1. Pb2NiZn7O10 (P3m1, no. 156): PBE+U enthalpy of formation -1.51 eV/atom
2. titanium disilicide (Cmcm, no. 63), in the unit cell of HfSi2: PBE average nearest-neighbour interatomic distance 2.582 Å, ⟨d⟩ from the Ti site to its 10 NNs 2.793 Å
3. Nb4ZrN5 (R-3m, no. 166): MACE-MPA-0 (machine-learned potential) enthalpy of formation -1.10 eV/atom
4. HfZrN2 (P4/nmm), -3.6% biaxial strain in the (110) plane, other dimensions held: PBEsol (remark: doubtful) mean density of states in a window of roughly ±0.4 eV centred on EF 0.281 states/eV per atom
5. LaGe2NbO6 (Amm2, no. 38): PBE enthalpy of formation -2.20 eV/atom
6. HfWN2 (P-3m1): WC (remark: doubtful) mean carrier speed at the Fermi energy 3.986 10⁵ m/s
7. Sn4GeSi7 (Cm, no. 8): WC enthalpy of formation 0.16 eV/atom
8. Cr3NiAs4 (P-3m1): r2SCAN mean density of states in a window of roughly ±0.2 eV centred on EF 0.359 states/eV per atom, near-EF spin polarization 46.48 %, highest spin moment of any atom 3.358 μ_B
9. CdZnF4, 2D slab, uniaxial strain of +2.4% parallel to the shortest primitive vector: PBE+SOC ionisation energy 8.63 eV
10. RhAl3 (P4/mmm, no. 123): PBEsol volume per atom 15.0 Å³ per atom
11. RbGaCuP2 (P-4m2, no. 115): PBE computed band gap Eg 0.00 eV
12. Hf4ZnSn (C2/m), -1.5% biaxial strain in the (001) plane: PET-OMat-S (machine-learned potential) volume per atom 20.6 Å³ per atom
13. Al4TiC4 (P-3m1, no. 164), uniaxial [1-100] strain of +3%: PBE mean transverse strain ε_trans -0.726 %
14. FePO4 (Cmcm), +2% biaxial strain in the (001) plane, other dimensions held: PBE (remark: doubtful: the average over energy may be far from the value at the Fermi level itself, and can even change the other way) mean density of states in a window of roughly ±0.4 eV centred on EF 0.214 states/eV per atom, near-EF spin polarization -14.56 %
15. SrSn2O3 (P4/nmm, no. 129): LDA lowest zone-center optical phonon frequency (negative if imaginary) 24.74 cm⁻¹
16. LaB2 (I4/mmm, no. 139): PET-OMat-S (machine-learned potential) lowest zone-center optical phonon frequency (negative if imaginary) 90.94 cm⁻¹
17. Sr3Mn10O17 (R-3m, no. 166): r2SCAN net magnetic moment μ 1.40 Bohr magnetons per atom
18. HfSn3S7Se (Pm): PBE+D3(BJ) volume per atom 22.8 Å³ per atom
19. body-centered cubic arsenic: r2SCAN mean density of states in a window of roughly ±0.2 eV centred on EF 0.511 states/eV per atom, mean carrier speed at the Fermi energy 15.15 10⁵ m/s, Voigt–Reuss–Hill shear modulus 31.47 GPa, modulus of elasticity (Hill average) 84.42 GPa, C11 139.8 GPa, C12 62.98 GPa; vs experimental value: As (R-3m): Young's modulus 75.8 GPa
20. Ni6GeSi (P4/mmm, no. 123), ε_biax = -3% in the (001) plane, all other strains zero: PBE (remark: doubtful) mean density of states in a window of roughly ±0.2 eV centred on EF 0.453 states/eV per atom
21. In2PAs (P-4m2): PBE+D3 lowest zone-center optical phonon frequency (negative if imaginary) 54.30 cm⁻¹
22. PtCoOSe (R3m): PBEsol volume per atom 13.5 Å³ per atom
23. 6H-SiC (P63mc), started as P63mc (form 2): rSCAN computed lowest direct bandgap 3.571 eV; vs experimental value: SiC (3C, F-43m): smallest direct gap 6.0 eV (298 K)
24. YPb2TaO6 (Amm2, no. 38), uniaxial [010] strain of +3%: PBE0 computed lowest direct bandgap 4.745 eV
25. BaSrIn4Bi4 (P-3m1): PET-OMat-S (machine-learned potential) volume per atom 38.6 Å³ per atom
26. Gd2Au2Pb (P4/mbm, no. 127): PBE+U cell length a 8.197 Å, cell length c 3.758 Å
27. BC2As (Pmm2), +1% biaxial strain in the (100) plane: LDA volume per atom 9.2 Å³ per atom
28. CrAl5 (P6322, no. 182), biaxial ε∥ = -0.75%, (0001) plane: MACE-MPA-0 (machine-learned potential) volume per atom 14.5 Å³ per atom
29. RuCoNiSi6 (P3m1, no. 156), shear strain of +5.4% between the [1-100] and [11-20] directions: PBE average nearest-neighbour interatomic distance 2.325 Å, smallest first-neighbour distance of ruthenium 2.397 Å, distance from Ru to its farthest first-shell neighbor 2.509 Å
30. BaPbTi2O6 (P4/mmm, no. 123), biaxial ε∥ = +1%, (110) plane: MACE-MPA-0+D3(BJ) (machine-learned potential) ΔE vs. the undeformed cell 2.741 meV atom⁻¹, average of the two in-plane principal stresses (tension taken as positive) 3.427 GPa
31. SnSi2O6 (C222, no. 21): HSE06@PBE computed band gap Eg 5.15 eV
32. W2ReO9 (Cmmm, no. 65): PBE volume per atom 14.0 Å³ per atom